Crystal & Space group & Functional & Valence-band hole effective mass within the ab plane [m0] & c-axis hole effective mass [m0] \\
\hline
RaSeS2 & P-421m & r²SCAN+rVV10 & 1.6 & 1.4 \\